- IrFe$_2$Mn [Amm2]: r²SCAN D$_{calc}$ 11.23 g/cc, formation energy with respect to competing phases 102 meV/atom, atomisation energy per atom 5.06 eV atom⁻¹, electronic density of states at the Fermi level N(E$_F$) 0.33 per eV per atom
- TaGa2Ge2 [C2]: r²SCAN D$_{calc}$ 9.20 g/cc, formation energy with respect to competing phases 102 meV/atom, atomisation energy per atom 4.34 eV atom⁻¹, electronic density of states at the Fermi level N(E$_F$) 0.35 per eV per atom